DFT results

Formula  Symmetry  Case  Theory  Remark  Result  experimental value
VSi$_2$  #62  -  MS0  -  reflectivity at 589 nm 44.06 %; refractive index at 589 nm 4.314; extinction coefficient k at 589 nm 1.616; refractive index at 193 nm 1.979; extinction coefficient k at 193 nm 3.910  VSi2 (P6222): refractive index = 3.849
Hf3ZnO  Cmcm  -  HSE06 hybrid DFT  -  calculated E$_g$ 0.00 eV  -
Sc$_4$Rh$_8$Zn$_2$AlGa  #139  -  DFT (PBEsol)  -  D(E) averaged from about 0.4 eV below to about 0.4 eV above E$_F$ 0.326 states/eV per atom  -
Ta$_5$Ru  #65  -  PBEsol+DMFT  -  maximum PM-phase persistent d-shell moment 0.069 Bohr magnetons; max. instantaneous d moment 1.525 Bohr magnetons; effective mass enhancement 1.013  -
SiSe  Fm-3m  -  DFT-LDA  -  average volume per atom 19.2 Å^3/atom  -
Y2Nb2CSi2  C2/m  -  PET-OMat-S (machine-learned potential)  -  bulk modulus B 121 GPa  -
MnGe  Pm-3m  -  DFT-LDA  -  magnetic moment 0.35 μB/atom  MnGe (B20, P213): saturation moment per atom = 0.95 μB (in a saturating field, 5 K, approximate; field-induced technical saturation above about 13 T, helimagnet, magnetization curves)
Ge$_3$Se$_2$S  #38  +1.6% biaxial strain in the (001) plane  rev-vdW-DF2  -  D(E) averaged from about 0.2 eV below to about 0.2 eV above E$_F$ 0.065 states/eV per atom; energy relative to the unstrained structure 2.153 meV/atom; average in-plane stress (tensile positive) 1.020 GPa  -
HfAl2F8  C2/m  -1% biaxial strain in the (010) plane  DFT (PBEsol)  doubtful  electron effective mass m* 4.73 m0  -
CsY5S8  C2/m  -  DFT (PBEsol)  -  average volume per atom 26.4 Å^3/atom  -
Mn$_4$AuAl$_5$  #123  -  TASK  -  D(E) averaged from about 0.2 eV below to about 0.2 eV above E$_F$ 0.438 states/eV per atom; electron spin polarization in an energy window around E$_F$ -32.62 %; maximum local spin moment 3.287 Bohr magnetons  -
C4Cl6  R-3m  at 4.5 GPa  rVV10  -  harmonic average of the effective mass of holes over crystal directions 1.130 m0  -
GaAl$_3$SbAs$_3$  #156  -  r2SCAN meta-GGA  -  formation energy -0.45 eV atom⁻¹  -
Ti$_2$PBi  #194  -  MS2  -  average volume per atom 18.5 Å^3/atom  -
LuCoC$_2$  #129  -  mBEEF  -  D(E) averaged from about 0.2 eV below to about 0.2 eV above E$_F$ 0.174 states/eV per atom  -
YAu3B2  P6/mmm  -  SevenNet-0 (machine-learned potential)  -  average volume per atom 16.2 Å^3/atom  -